Computed values

wurtzite GaN in P6_3mc, no. 186, boron–lithium defect pair (B_Ga–Li_Ga), charge -1, spin 1/2, about C1 symmetry, nucleus: Ga with 4 N at 1.93 to 2.01 Å, 2.01 Å from the atom with the most spin | DD-PBE0 on HSE06 geometries | quadrupole coupling eQVzz/h of ⁶⁹Ga: 19.0 MHz | net spin on the atom (in its Voronoi cell): -0.006 electrons